Crystal	System	Functional	Remark	Segregation energy from a substitutional site in bulk W (negative if bound) (most stable site) [eV]
Mg at the bcc W Σ9 (114)[1-10] symmetric tilt GB	one solute atom per 0.85 nm²	PBEsol	the same calculation in r2SCAN missed its lab check	-1.28